With r2SCAN, we obtain for Zr_Ti (site 1 of 2) in Ti3Rh (space group Cmcm) (site fraction 1/24) a cell parameter a of 6.421 Å, a unit-cell edge length b of 8.920 Å, a c-axis lattice parameter of 4.409 Å, a ⟨d⟩ from the doped site to its 14 NNs of 2.944 Å and a per-atom volume change ΔV/V_0 of 1.116 %.

Calculations on a sheet of WSSe (space group Pnnm) (1 monolayer) with r2SCAN+D3(BJ) yield an electron affinity χ of 3.7 eV.

Calculations on a LiCo6Ge6(10-11) slab (space group P6/mmm) (3.7-Å-thick slab) with r2SCAN yield a DOS within ~0.2 eV of E_F of 0.893 states/eV per atom.

With BEEF-vdW, we obtain for a Sr3PdSn3Bi2(10-10) slab (space group P-62m) (7.1-Å-thick slab) (remark: doubtful) a WF of 3.0 eV.

Calculations on IrPd (space group Fddd) with PBEsol yield an average volume per atom of 14 Å³/atom.

Calculations on a CdSnZnO3(010) slab (space group P21/m) (6.6-Å-thick slab) with LDA yield an electron affinity χ of 4.2 eV.

Calculations on Hf2CSn (space group R-3m) with optB88-vdW yield a DOS within ~0.4 eV of E_F of 0.447 states/eV per atom.

With PBEsol, we obtain for a (010) film of TiTaO4 (roughly 11 angstroms thick, using the ordered phase's crystallographic axes, outermost oxygen atoms replaced by selenium) a magnetic moment per atom of 0.2 μB per atom.

Calculations on V_Zn (q = 0) in zinc polonide (ZnPo) (space group F-43m) (32-atom supercell, Po-rich conditions) with r2SCAN yield an energy of formation of 1.0 eV.

With r2SCAN, we obtain for a Ta6Ru7(10-11) slab (space group R-3m) (4.4-Å-thick slab) a surface energy per unit area of 2.8 J m-2.

With TASK, we obtain for B_Ge in Sr3GeO5 (space group I4/mcm) (site fraction 1/4) a total spin magnetic moment of the cell of 0.997 μB and a largest local spin magnetic moment μ_spin of 0.136 μB.

With r2SCAN+SOC, we obtain for Si substituting for Ga in WNi6Ga (space group P4/mmm) (1 in 4) a DOS within ~0.4 eV of E_F of 0.709 states/eV per atom.